Simulation summary

Task: estimate the PET-MAD-S 1.6 (machine-learned potential) result for ZrNb2MoN4 (P3m1) (remark: without LO-TO splitting).
Answer: highest-frequency Γ mode without LO–TO splitting 668 cm^-1

Q: What does rev-vdW-DF2 give for monoclinic AuPS2 (Pm) (remark: without LO-TO splitting)?
A: The highest-frequency Γ mode without LO–TO splitting is 562 cm^-1.